Calculated properties

Crystal & Case & Theory & Remark & Result \\
\hline
amorphous Si$_{52}$N$_{56}$H$_{16}$ (a model of Si-rich SiN:H at 13 at.% H concentration) & reaction Si-H + H2O → Si-OH + H2 of one molecule with one Si-H bond, single representative site, d(Si–H) = 1.48 Å, attacked Si coordination: 1 H + 3 N, leaving H coordination: 1 Si & rev-vdW-DF2 on r2SCAN+rVV10 geometries & the same calculation in r2SCAN+rVV10 missed its lab check on reaction energies; the glass is a bond-switching model & final-state energy relative to the free reactant molecule and pristine glass (by-product in the gas phase, negative if exoergic) -1.10 eV \\
cyclo[CCHCHCHCHCH]* → CHCHCHCCHCH* on Ru(10$\bar{1}$1) & - & r2SCAN+rVV10//rev-vdW-DF2 & not checked against measurements & reaction energy E$_{rxn}$, non-interacting separate adsorbates -0.12 eV \\
amorphous HfO$_{2}$ with 6.7 OH/nm² & reaction [C4H9S]* + Hf(NEtMe)4 → NEtMe* + [C4H9S]Hf(NEtMe)3 (Hf(NEtMe)4 = tetrakis(ethylmethylamido)hafnium) at a full inhibitor layer of butanethiol (bound by BuSH + OH* → C4H9S* + H2O; 3.3 per nm²), less one molecule per cell,, cell footprint 1.19 nm² & HSE06-D3(BJ)//r2SCAN+rVV10 & not checked against measurements; one patch of a glass that a learned potential made; the separated products may be too high & overall reaction energy, separated reactants to separated products 1.55 eV \\
otherwise clean Si(001) surface in its 2×1 reconstruction under −3.0% in-plane strain & reaction SiH2Cl* → SiHCl* + H* (decomposition of an adsorbed fragment; the group's H moves to a surface Si atom that is two bonds from its site, and its Si atom bonds to a surface Si atom that is two bonds from its site) at the two atoms of one dimer (Si-SiH2Cl and Si-Cl), cell cross-section 2.22 nm² parallel to the surface & HSE06-D3(BJ)//r2SCAN+rVV10 & not checked against measurements & ΔE to the best-site product found -0.84 eV \\
H-H bond scission in adsorbed H$_{2}$ to give 2 H* on Mo(110) precovered by 10.7 F nm⁻² & 1.12 nm² of surface per periodic cell & optB88-vdW//rev-vdW-DF2 & not checked against measurements; an adsorbed state may be short-lived; the layer has a lower arrangement that the search missed & reaction energy E$_{rxn}$, non-interacting separate adsorbates -0.82 eV \\
amorphous MoO3 with 4.1 OH per nm² (a model of molybdenum's native oxide) & reaction Ru(tmm)(CO)3 → Ru(tmm)(CO)2* + CO (Ru(tmm)(CO)3 = tricarbonyl(trimethylenemethane)ruthenium) at a full inhibitor layer of acetic acid (bound by AcOH + OH* → C2H3O2* + H2O; 4.1 per nm²), less one molecule per cell,, 1.46 nm² cell & HSE06-D3(BJ)//r2SCAN+rVV10 & not checked against measurements; a structure isn't fully relaxed; one patch of a glass that a learned potential made; the reference layer relaxed to a lower form & ΔE$_{r}$ for forming the adsorbed products from the non-interacting reactants 0.61 eV \\
the reaction cyclo[CCH2CH2CHCHCH2CHCH]* → cyclo[CCCH2CH2CHCHCH2CH]* + H* on Rh(211) & - & rev-vdW-DF2 & not checked against measurements & reaction energy E$_{rxn}$, non-interacting separate adsorbates -0.18 eV \\
CH$_{2}$NH$_{2}$* → CH$_{2}$NH* + H* on the Si-terminated Mo$_{3}$Si(110) surface & - & optB88-vdW//rev-vdW-DF2 & not checked against measurements & reaction energy E$_{rxn}$, non-interacting separate adsorbates 0.42 eV \\
the reaction H2O* + F* → HF* + OH* on Si-terminated tetragonal WSi2(112) & - & r2SCAN+rVV10//rev-vdW-DF2 & not checked against measurements & reaction energy E$_{rxn}$, non-interacting separate adsorbates 0.68 eV \\
a-SiO$_{2}$ with chemisorbed Mo(NMe2)3 (OH: 4.1 nm⁻², bound through O, formed from Mo(NMe2)4 + O-H* with HNMe2 released) & reaction Mo(NMe2)3* + H2 → MoH(NMe2)2* + HNMe2, cell footprint 1.45 nm² & r2SCAN+rVV10 & not checked against measurements; one patch of a glass that a learned potential made; the slab has a lower form & ΔE$_{r}$ for forming the adsorbed products from the non-interacting reactants 0.08 eV \\
reaction W(N(CH3)2)* + O* → W(CH3NCH2)* + OH* on W(110) & - & RPBE//rev-vdW-DF2 & this method puts whole depositions too far uphill & reaction energy E$_{rxn}$, non-interacting separate adsorbates 0.74 eV \\
amorphous Al2O3 with 7.2 OH per nm² & reaction Ru(tmm)(CO)3 → Ru(tmm)(CO)2* + CO (Ru(tmm)(CO)3 = tricarbonyl(trimethylenemethane)ruthenium) at a full inhibitor layer of (dimethylamino)trimethylsilane (bound by SiMe3(NMe2) + H* → SiC3H9* + C2H7N; 2.7 per nm²), 1.11 nm² cell & optB88-vdW//r2SCAN+rVV10 & not checked against measurements; one patch of a glass that a learned potential made; the slab has a lower form & overall reaction energy, separated reactants to separated products 1.90 eV \\
hydroxylated monoclinic ZrO2(-111), with 4.5 bridging OH per nm² & reaction HfI4 → HfI3* + I*, 1.33 nm² cell & rev-vdW-DF2//r2SCAN+rVV10 & not checked against measurements & ΔE$_{r}$ for forming the adsorbed products from the non-interacting reactants -2.71 eV \\
reaction Ti(CH3NCH2)* → Ti* + CH3NCH2* on Si-terminated TiSi(210) (axes b < c < a) & - & rev-vdW-DF2 & this method puts whole depositions too far uphill & reaction energy E$_{rxn}$, non-interacting separate adsorbates 0.77 eV \\
SiCl$_{3}$I* → SiCl$_{3}$* + I* on the Si-terminated NiSi$_{2}$(111) surface & - & RPBE//rev-vdW-DF2 & not checked against measurements & reaction energy E$_{rxn}$, non-interacting separate adsorbates -1.00 eV \\
reaction Ru(Me-amd)2(CO)2* → Ru(CH3NC(CH3)NCH2)(Me-amd)(CO)2* + H* on Ru/Si-terminated CsCl-type RuSi(110) & Me-amd: N,N'-dimethylacetamidinate & rev-vdW-DF2 & this method puts whole depositions too far uphill & reaction energy E$_{rxn}$, non-interacting separate adsorbates -1.76 eV \\
the reaction H2* → 2 H* on Ir(111) precovered with 13.6 F per nm² & 1.03 nm² cell & rev-vdW-DF2 & not checked against measurements & reaction energy E$_{rxn}$, non-interacting separate adsorbates -0.06 eV \\
amorphous Ta$_{2}$O$_{5}$ with 4.7 OH/nm² & reaction Hacac → acac* + H* (by O-H scission; Hacac = acetylacetone (enol)), cell footprint 1.27 nm² & rev-vdW-DF2//r2SCAN+rVV10 & not checked against measurements; one patch of a glass that a learned potential made; the product is barely a minimum; the slab has a lower form & ΔE$_{r}$ for forming the adsorbed products from the non-interacting reactants -0.99 eV \\
β-Si3N4(0001) with 6.0 OH and 6.0 NH per nm² & reaction O-H* + Hf(NMe2)4 → O-Hf(NMe2)3* + HNMe2 (Hf(NMe2)4 = tetrakis(dimethylamido)hafnium) at a full inhibitor layer of (dimethylamino)trimethylsilane (bound by SiMe3(NMe2) + H* → SiC3H9* + C2H7N; 2.0 per nm²), 1.50 nm² cell & optB88-vdW//r2SCAN+rVV10 & not checked against measurements; the slab has a lower form & ΔE$_{r}$ for forming the adsorbed products from the non-interacting reactants 0.00 eV; overall reaction energy, separated reactants to separated products -0.12 eV \\
the reaction Mo(N(CH3)2)(NH)* → Mo(NH)* + N(CH3)2* on Mo/N-terminated β-Mo2N(001) & - & RPBE//rev-vdW-DF2 & this method puts whole depositions too far uphill; the program warned about an electronic state & reaction energy E$_{rxn}$, non-interacting separate adsorbates 1.20 eV \\
aluminum–ligand bond scission Al(N(CH3)2)Cl2* → AlCl2* + N(CH3)2* on Al/Rh-terminated RhAl(110) & - & rev-vdW-DF2 & this method puts whole depositions too far uphill & reaction energy E$_{rxn}$, non-interacting separate adsorbates 0.43 eV \\
reaction chain-C6* → 2 CCC* on Si-terminated tetragonal MoSi2(112) & chain-C6: a chain of bare carbon atoms & rev-vdW-DF2 & not checked against measurements; the surface itself rearranges & reaction energy E$_{rxn}$, non-interacting separate adsorbates 0.54 eV \\
amorphous InGaZnO4 with 6.9 OH per nm² & reaction O-[C3H9Si]* + Hf(NMe2)4 → O-Hf(NMe2)3* + [C3H9Si]NMe2 (Hf(NMe2)4 = tetrakis(dimethylamido)hafnium) at a full inhibitor layer of (dimethylamino)trimethylsilane (bound by SiMe3(NMe2) + H* → SiC3H9* + C2H7N; 3.4 per nm²), 1.16 nm² cell & r2SCAN+rVV10 & not checked against measurements; one patch of a glass that a learned potential made; the slab has a lower form & ΔE$_{r}$ for forming the adsorbed products from the non-interacting reactants 1.46 eV; overall reaction energy, separated reactants to separated products 0.30 eV \\
bare Cu(111) slab & reaction [C5HF6O2]* + Ru(tmm)(CO)3 → [C5HF6O2]Ru(tmm)(CO)2* + CO (Ru(tmm)(CO)3 = tricarbonyl(trimethylenemethane)ruthenium) at a full inhibitor layer of hexafluoroacetylacetone (enol) (bound by Hhfac → C5HO2F6* + ½ H2; 2.7 per nm²), cell footprint 1.48 nm² & rev-vdW-DF2//r2SCAN+rVV10 & not checked against measurements & ΔE$_{r}$ for forming the adsorbed products from the non-interacting reactants 1.57 eV \\
the reaction SiF2I* → SiFI* + F* on Ni/Si-terminated NiSi(111) & - & r2SCAN+rVV10//rev-vdW-DF2 & not checked against measurements; the surface itself rearranges; an adsorbate has partly split & reaction energy E$_{rxn}$, non-interacting separate adsorbates -0.70 eV \\
the reaction C2H6* → C2H5* + H* on Al/Co-terminated CoAl(110) & - & RPBE//rev-vdW-DF2 & not checked against measurements & reaction energy E$_{rxn}$, non-interacting separate adsorbates 0.20 eV \\
fragmentation Ta(NH)Cl(a) → TaCl(a) + NH(a) on (10$\bar{1}$1)-oriented ε-TaN with nitrogen termination & - & optB88-vdW//rev-vdW-DF2 & this method puts whole depositions too far uphill & reaction energy E$_{rxn}$, non-interacting separate adsorbates 0.30 eV \\
the reaction CHNH* → HCN* + H* on Si/Ti-terminated C54-TiSi2(131) (axes a < b < c) & - & RPBE//rev-vdW-DF2 & not checked against measurements; the surface itself rearranges & reaction energy E$_{rxn}$, non-interacting separate adsorbates 0.44 eV \\
the reaction Ti(NH2)CpCl3* → TiCp(NH)Cl3* + H* on N/Ti-terminated TiN(100) & - & rev-vdW-DF2 & this method puts whole depositions too far uphill & reaction energy E$_{rxn}$, non-interacting separate adsorbates 0.71 eV \\
CHNH$_{2}$(a) → CHNH(a) + H(a) on the Ni(111) facet & - & r2SCAN+rVV10//rev-vdW-DF2 & not checked against measurements & reaction energy E$_{rxn}$, non-interacting separate adsorbates -0.47 eV \\
Al(CH$_{3}$)$_{2}$Cl(ads) → Al(CH$_{3}$)$_{2}$(ads) + Cl(ads) on Al$_{3}$Sc(111) with mixed Al/Sc termination & - & RPBE//rev-vdW-DF2 & this method puts whole depositions too far uphill & reaction energy E$_{rxn}$, non-interacting separate adsorbates -0.07 eV \\
Al–ligand bond cleavage in Al(N(CH$_{3}$)$_{2}$)Br$_{2}$* yielding AlBr$_{2}$* + N(CH$_{3}$)$_{2}$* on the Al-terminated γ-TiAl (110) facet & - & r2SCAN+rVV10//rev-vdW-DF2 & this method puts whole depositions too far uphill; the slab's lower magnetic state isn't used & reaction energy E$_{rxn}$, non-interacting separate adsorbates 0.37 eV \\